Calculated properties

When a Ge dangling bond backed by two Ge and one O, with the dangling-bond Ge swapped for B, near the HfO2 interface on Ge(001) (0.3 Å from the bottom HfO2/Ge(001) interface (interface 2), on the Ge side) is calculated with r2SCAN (remark: one site in one model; not checked against measurements), the passivation reaction energy (negative if exothermic) exchanging atoms with α-rhombohedral B and Ge (Fermi level at mid-gap of Ge) is 0.22 eV.